AlCu (R-3m), substitutional cadmium impurity at the aluminum site, 1 in 16 | PBE (remark: doubtful: it includes the strain energy of another functional's geometry) | substitution energy: 0.91 eV
YScAl4N6 (Cm), substitutional carbon impurity at the nitrogen site (site 2 of 4), 1 in 18 | PBEsol | substitution energy: 4.68 eV
In5AlP6 (Pm), Hg substituting for In (site 2 of 5), 1 in 10 | r2SCAN (remark: doubtful: it includes the strain energy of another functional's geometry) | substitution energy: 1.77 eV
Al2SbAs (P-4m2), substitutional sulfur impurity at the arsenic site, 1 in 8 | SevenNet-l3i5 (machine-learned potential) | substitution energy: -0.06 eV
TiVGe4 (F222), substitutional manganese impurity at the vanadium site, 1 in 6 | MACE-MPA-0 (machine-learned potential) | substitution energy: 1.02 eV
Be4TeO7 (F-43m), substitutional antimony impurity at the beryllium site, 1 in 16 | r2SCAN (remark: doubtful: it includes the strain energy of another functional's geometry) | substitution energy: 9.79 eV
RuNiSi4 (P4/mmm), substitutional palladium impurity at the ruthenium site, 1 in 4 | r2SCAN (remark: doubtful: it includes the strain energy of another functional's geometry) | substitution energy: 0.19 eV
Sb2AsPO10 (C2), Bi substituting for Sb, 1 in 4 | PBE | substitution energy: 2.21 eV
Cd4Se3Te (P3m1), substitutional phosphorus impurity at the selenium site (site 1 of 3), under +2.4% of biaxial strain in the (0001) plane, 1 in 12 | PET-OMat-S (machine-learned potential) | substitution energy: 1.60 eV
MoP (molybdenum monophosphide) (P3m1), substitutional tellurium impurity at the phosphorus site, 1 in 18 | MACE-MPA-0 (machine-learned potential) | substitution energy: 2.66 eV
HfTaC2 (P4/mmm), substitutional fluorine impurity at the carbon site (next to 2 Hf and 4 Ta), 1 in 16 | r2SCAN (remark: doubtful) | substitution energy: -1.95 eV
Li5Al4 (P-3m1), substitutional zinc impurity at the aluminum site (next to 4 Al and 10 Li), 1 in 16 | PET-OMat-S (machine-learned potential) | substitution energy: -0.18 eV
CrBO3 (chromium orthoborate) (R-3c), substitutional iron impurity at the chromium site, 1 in 8 | PBEsol | substitution energy: 2.32 eV
BiVS4 (P-6m2), substitutional lead impurity at the bismuth site, 1 in 4 | r²SCAN+rVV10 (remark: doubtful: it includes the strain energy of another functional's geometry) | substitution energy: 0.88 eV
WMoSe4, substitutional phosphorus impurity at the selenium site (next to 2 Mo and 1 W) in a sheet, 1 in 24 | PET-OMat-S (machine-learned potential) | substitution energy: 0.84 eV
CSi7 (R3m), H substituting for C, 1 in 4 | PW91 (remark: doubtful: it includes the strain energy of another functional's geometry) | substitution energy: -1.36 eV